ZrO2 in the monoclinic P21/c phase, +3% biaxial strain relative to the polar phase's (111) plane, lowest-energy orientation for this phase | DFT (PBEsol) (remark: not checked against measurements) | pseudocubic short-axis length: 4.981 Å | intermediate-length cell edge in the pseudocubic setting: 5.148 Å | largest of the three pseudocubic cell lengths: 5.355 Å
*NH2NH → *NHNH + *H on Rh(111) predosed with fluorine to 11.9 atoms nm⁻², lateral cell area: 1.01 nm² | harmonic transition-state theory on rev-vdW-DF2 (remark: this method missed its lab check on clean surfaces' barriers; the barrier may be too high, as the path starts above the reactants' lowest state) | log10 of the forward rate constant in s⁻¹ at 200 °C: -15.2 | log10 of the forward rate constant in s⁻¹ at 300 °C: -10.2 | log10 of the forward rate constant in s⁻¹ at 400 °C: -6.7 | log10 of the site-normalized backward rate constant in s⁻¹ at unit coverages, 300 °C: -0.4
isolated neutral Be–Ru atom pair, most stable electronic state found, plus sign indicates excess positive charge on the Ru side | scalar-relativistic r2SCAN | dipole moment μ at an interatomic distance of 0.9 Å: 2.74 D | dipole moment μ at an interatomic distance of 1 Å: 2.39 D | dipole moment μ at an interatomic distance of 1.1 Å: 0.58 D | dipole moment μ at an interatomic distance of 1.2 Å: 1.30 D | dipole moment μ at an interatomic distance of 1.3 Å: 1.13 D | dipole moment μ at an interatomic distance of 1.4 Å: 1.33 D
CCO(ads) → CO(ads) + C(ads) on Ni(111) | rev-vdW-DF2 (remark: not checked against measurements) | ΔE_rxn (species adsorbed separately): -0.28 eV
Al5W [No. 182], off-center substitutional Cl at the W site | PBEsol + defect scattering theory (remark: not checked against measurements; only the initial slope, as a whole at.% may add far less) | direction-averaged residual resistivity per atomic percent in the dilute limit: 97.0 μΩ cm per at.%
Si solute at the Σ3 (112)[1-10] STGB in fcc Ir, most favorable interstitial site, 1 solute per 0.72 nm² of boundary | DFT (r2SCAN) (remark: this method missed its lab check) | ΔE_seg (bulk Ir substitutional reference, negative = exothermic segregation): 0.18 eV
SiO2 on Si0.75Ge0.25(001) biaxially strained to the Si lattice constant, Ge atom (bonded to 3 Si at 2.35 to 2.38 Å and 1 Ge at 2.42 Å; 3.8 Å from the defect's centre; 4.7 Å into the Si0.75Ge0.25 from the interface) at a Si vacancy (charge 0; 4.8 Å into the Si0.75Ge0.25 from the interface) in a stack | HSE06 ΔSCF (remark: atoms' shifts narrowly missed their lab check; one small model of the interface; the alloy is an ordered stand-in) | Ge 2p chemical shift relative to the same atom in the absence of the defect: -0.16 eV
reaction Ru(tmm)(CO)2* → Ru(CO)2* + tmm* on Al-terminated RuAl(100), tmm: trimethylenemethane | harmonic transition-state theory on optB88-vdW//rev-vdW-DF2 (remark: the same calculation in rev-vdW-DF2 missed its lab check on barriers) | log10 of the site-normalized backward rate constant in s⁻¹ at unit coverages, 300 °C: 7.2